crystal & system & method & remark & result \\
\hline
bare Ru(0001) & Cl atom (in C3H7Cl2Si; bonded to Si, and to Ru of the surface; one of 2 alike) of reacted Si(nPr)Cl3 (split into C3H7Cl2Si (on Ru) and Cl (on Ru)), coverage 0.99 per nm² & PBEsol ΔSCF on r²SCAN+rVV10 geometries & not checked against measurements; other products may be lower & core-level Cl 2p3/2 binding-energy shift (relative to Cl bonded to Si in gaseous Si(nPr)Cl3, after adding the adsorbate-free surface's work function) -1.82 eV \\
gas-phase reaction Si(NMe2)3(OiPr) → Si(NMe2)3(OH) + propene & - & r²SCAN-D4//PBE0-D3(BJ) & not checked against measurements & ΔH^‡(298 K), single step 235.7 kJ mol⁻¹ \\